Compound, Space group, Functional, Result
rock-salt CaSe, Fm-3m, r2SCAN+rVV10, nearest neighbours (Ca–Se) 2.95 Å
SrCaLaSbO6, Pc, r2SCAN meta-GGA, nearest neighbours (Sb–O) 1.99 Å; nearest neighbours (Ca–O) 2.28 Å; nearest neighbours (La–O) 2.41 Å; nearest neighbours (Sr–O) 2.49 Å
tetragonal MnF4, I4_1/a, r2SCAN+U, nearest neighbours (Mn–F) 1.70 Å
triclinic AlCdCl4, P-1, r2SCAN+rVV10, nearest neighbours (Al–Cl) 2.11 Å; nearest neighbours (Cd–Cd) 2.60 Å
trigonal Ga5MnLa3O14, P321, r2SCAN+U, nearest neighbours (Ga–O) 1.80 Å; nearest neighbours (Mn–O) 1.92 Å; nearest neighbours (La–O) 2.40 Å
monoclinic ordered SrSe0.25S0.75, C2/m, r2SCAN+rVV10, nearest neighbours (Sr–S) 3.00 Å; nearest neighbours (Sr–Se) 3.07 Å
zeolite ABW-type LiZnAsO4·H2O, -, r2SCAN meta-GGA, nearest neighbours (H–O) 0.97 Å; nearest neighbours (As–O) 1.68 Å; nearest neighbours (Li–O) 1.91 Å; nearest neighbours (Zn–O) 1.92 Å
triclinic Cr4OF11, P1, r2SCAN+U, nearest neighbours (Cr–O) 1.78 Å; nearest neighbours (Cr–F) 1.90 Å
tetragonal AlGaZnS4, I-4, r2SCAN meta-GGA, nearest neighbours (Al–S) 2.26 Å; nearest neighbours (Ga–S) 2.28 Å; nearest neighbours (Zn–S) 2.34 Å
cubic Zr6NiCl15, Im-3m, r2SCAN meta-GGA, nearest neighbours (Ni–Zr) 2.48 Å; nearest neighbours (Zr–Cl) 2.54 Å
monoclinic MgCu2SiTeSe3, Cm, r2SCAN meta-GGA, nearest neighbours (Si–Se) 2.31 Å; nearest neighbours (Cu–Se) 2.42 Å; nearest neighbours (Si–Te) 2.51 Å; nearest neighbours (Mg–Se) 2.59 Å
monoclinic InRb3S3, C2/m, r2SCAN+rVV10, nearest neighbours (In–S) 2.42 Å; nearest neighbours (Rb–S) 3.15 Å
PrBi2O4Br, P4/mmm, r2SCAN meta-GGA, nearest neighbours (Bi–O) 2.25 Å; nearest neighbours (Pr–O) 2.48 Å; nearest neighbours (Bi–Br) 3.52 Å
rhombohedral PtCdSr3O6, R-3c, r2SCAN meta-GGA, nearest neighbours (Pt–O) 2.04 Å; nearest neighbours (Cd–O) 2.34 Å; nearest neighbours (Sr–O) 2.54 Å
orthorhombic CrAlZnO4, Imma, r2SCAN+U, nearest neighbours (Al–O) 1.90 Å; nearest neighbours (Zn–O) 1.96 Å; nearest neighbours (Cr–O) 1.98 Å
orthorhombic Tb2BaO4, Pnma, r2SCAN meta-GGA, nearest neighbours (Tb–O) 2.26 Å; nearest neighbours (Ba–O) 2.72 Å
monoclinic SnHgAg2Te2Se2, C2, r2SCAN+rVV10, nearest neighbours (Sn–Se) 2.56 Å; nearest neighbours (Ag–Se) 2.60 Å; nearest neighbours (Ag–Te) 2.75 Å; nearest neighbours (Hg–Se) 2.76 Å
CsVBr3, P63/mmc, r2SCAN+U+rVV10, nearest neighbours (V–Br) 2.64 Å; nearest neighbours (Cs–Br) 3.77 Å
monoclinic Nb3LaO9, P2_1/m, r2SCAN meta-GGA, nearest neighbours (Nb–O) 1.83 Å; nearest neighbours (La–O) 2.48 Å
rhombohedral CaZrB2O6, R-3, r2SCAN meta-GGA, nearest neighbours (B–O) 1.38 Å; nearest neighbours (Zr–O) 2.10 Å; nearest neighbours (Ca–O) 2.40 Å
monoclinic Y4N2S3, C2/m, r2SCAN meta-GGA, nearest neighbours (Y–N) 2.14 Å; nearest neighbours (Y–S) 2.73 Å
hexagonal CaSO4, P6_222, r2SCAN meta-GGA, nearest neighbours (S–O) 1.48 Å; nearest neighbours (Ca–O) 2.38 Å
monoclinic CrBiO4, P2/c, r2SCAN+U+rVV10, nearest neighbours (Cr–O) 1.63 Å; nearest neighbours (Bi–O) 2.15 Å
tetragonal Cu2Bi2O2TeSe, P4mm, r2SCAN meta-GGA, nearest neighbours (Bi–O) 2.32 Å; nearest neighbours (Cu–Se) 2.48 Å; nearest neighbours (Cu–Te) 2.67 Å
Ag2HgGeTe2S2, C2, r2SCAN+rVV10, nearest neighbours (Ge–S) 2.24 Å; nearest neighbours (Ag–S) 2.49 Å; nearest neighbours (Ge–Te) 2.61 Å; nearest neighbours (Hg–S) 2.69 Å
Na2MgSiO4, Pc, r2SCAN meta-GGA, nearest neighbours (Si–O) 1.64 Å; nearest neighbours (Mg–O) 1.93 Å; nearest neighbours (Na–O) 2.25 Å
rhombohedral SbSiTe3, R-3, r2SCAN+rVV10, nearest neighbours (Si–Si) 2.30 Å; nearest neighbours (Si–Te) 2.52 Å; nearest neighbours (Sb–Te) 3.10 Å
Mg3Se2S, Immm, r2SCAN meta-GGA, nearest neighbours (Mg–S) 2.62 Å; nearest neighbours (Mg–Se) 2.70 Å
monoclinic GaZn2AgSe4, Pm, r2SCAN meta-GGA, nearest neighbours (Ga–Se) 2.34 Å; nearest neighbours (Zn–Se) 2.39 Å; nearest neighbours (Ag–Se) 2.58 Å
silinaite (NaLiSi2O5·2H2O), -, r2SCAN meta-GGA, nearest neighbours (H–O) 0.97 Å; nearest neighbours (Si–O) 1.59 Å; nearest neighbours (Li–O) 1.97 Å; nearest neighbours (Na–O) 2.32 Å
orthorhombic HgAg2GeTe2Se2, Fmm2, r2SCAN+rVV10, nearest neighbours (Ge–Se) 2.40 Å; nearest neighbours (Ge–Te) 2.60 Å; nearest neighbours (Ag–Se) 2.61 Å; nearest neighbours (Hg–Se) 2.79 Å
CsNaSe, P4/nmm, r2SCAN+rVV10, nearest neighbours (Na–Se) 2.93 Å; nearest neighbours (Cs–Se) 3.66 Å